DFT results

C14H8Se2 (Pbca), at 1 GPa
functional: HSE06+D3
longest distance from Se to its first shell of neighbours: 1.874 Å
change in volume: -8.498 %

Zn₃Hg₅Se₄Te₄ (Cm)
functional: DFT-LDA
remark: doubtful: it includes the strain energy of another functional's geometry
energy of formation: -0.2 eV per atom

Ca2Co3Cd (R-3m), spins up-up-down
functional: HISS
remark: doubtful
energy relative to the parallel start: 115.5 meV per Co atom

SnSb2Te4 (R-3m), +1.5% uniaxial strain along [1-100]
functional: rev-vdW-DF2
energy relative to the unstrained cell: 1.114 meV/atom
uniaxial stress, positive in tension: 0.747 GPa